## CsCl-type TmCd (space group Pm-3m)
PBEsol results
unit cell dimension a: 3.700 Å
experiment: a = 3.66 Å